Within HSE06, indium on the gallium site adjacent to beryllium on the gallium site (In_{Ga}–Be_{Ga}) in gallium nitride (charge 0, spin 1/2, about C1 symmetry, nucleus: Ga with 4 N at 1.93 to 1.95 Å, 1.94 Å from the atom with the most spin) (remark: the isotropic part lacks core polarization) is found to have an A_iso(⁶⁹Ga) of -96.4 MHz and a b(⁶⁹Ga) (axial hf term, A∥ = a + 2b) of -0.63 MHz.
Within r²SCAN on HSE06 geometries, Tc on Ga's site in β-Ga2O3 (space group C2/m) (charge +3, spin 1/2, on the Ga site with 4 O at a mean 1.84 Å, about Cs symmetry, nucleus: Ga with 4 O at 1.81 to 1.97 Å, 3.16 Å from the atom with the most spin, mean of 2 alike) (remark: the isotropic part lacks core polarization; in a test radical the isotropic part was over 25% off the all-electron value) is found to have an A_iso(⁶⁹Ga) of 42.9 MHz and a b(⁶⁹Ga) (axial hf term, A∥ = a + 2b) of 4.59 MHz.